Calculated properties

| crystal | symmetry | system | functional | remark | result |
|---|---|---|---|---|---|
| reaction SiHF2I⁺(g) → SiHF2⁺(g) + I(g) | - | - | ωB97M-V//ωB97X-D3(BJ) | not checked against measurements | 0 K dissociation energy 1.66 eV |
| elementary step C2H5* → CH3CH* + H* at the Al/Ni-terminated (110) surface of NiAl | - | - | r2SCAN+rVV10//rev-vdW-DF2 | not checked against measurements | energy change of the surface reaction, each species adsorbed on its own 0.12 eV |
| HfSiO4 | I41/amd | vacancy of O, net spin 0 μB at charge -2 and 1 μB at charge -3 | HSE | the spin is unsure | mass-weighted displacement ΔQ between charge states -2 and -3 1.84 amu^½ Å; ΔR_max between charge states -2 and -3 0.12 Å |
| clean Mo(110) surface | - | reaction MoOF4 → MoF4* + O* at a full inhibitor layer of aniline (bound by aniline → C6H6N* + ½ H2; 2.6 per nm²), 1.54 nm² surface unit cell | rev-vdW-DF2//r2SCAN+rVV10 | not checked against measurements; an unconfirmed saddle; its electronic state is in doubt; the adsorbed precursor is ionized, so this holds only at about one per cell | activation barrier from the adsorbed state 1.24 eV |
| dehydrated a-SiO2 surface carrying free OH groups (1.4 per nm²) alongside strained, exposed Si atoms | - | C atom (bonded to 3 H and C; 1.8 Å below the adsorbate-free surface's top heavy atom) of intact adsorbed Hf(MeCp)2Me(OMe), areal coverage of 0.69 per square nanometer | PBEsol ΔSCF on r2SCAN+rVV10 geometries | not checked against measurements; one small patch, and a learned potential made the glass; the surface is metastable, as it has a lower form | core-level C 1s binding-energy shift (relative to C bonded to 3 H and C in gaseous Hf(MeCp)2Me(OMe)) -0.69 eV |
| clean CoSi2(111) surface with Si–Co–Si trilayer termination | - | Cl atom (bonded to Si and Co of the surface) of reacted ZrCl4 (split into Cl3Zr (on Co and Si) and Cl (on Co and Si)), areal coverage of 0.91 per square nanometer | r2SCAN ΔSCF on r2SCAN+rVV10 geometries | not checked against measurements; other products may be lower | Cl 2p3/2 CLS vs. Zr-bonded Cl in gas-phase ZrCl4 (WF of the adsorbate-free surface added) -1.89 eV; initial-state term of ΔEB(Cl 2p3/2) relative to Cl attached to Zr in ZrCl4 gas, after adding the work function Φ of the adsorbate-free surface 0.80 eV; Cl 2p3/2 core-level shift minus its initial-state part, both relative to Cl bonded to Zr in gas-phase ZrCl4 and with the adsorbate-free surface work function added -2.69 eV |
| Mn6/W(110) | - | lowest-energy flat-lying configuration | r2SCAN+rVV10 | - | shortest Mn-Mn distance in the cluster 2.71 Å; d_min to surface W 2.56 Å; qB(cluster) 1.24 e; sum of the Hirshfeld spin moments of the cluster atoms 8.7 μ_B; cluster adhesion energy referenced to the unrelaxed gas-phase cluster in its supported shape (positive means bound) 16.82 eV |
| gaseous GaMe2(OEt) | - | name: ethoxodimethylgallium | ωB97M-V//ωB97X-D3(BJ) | - | energy change of the cation on relaxation from the neutral geometry -0.86 eV |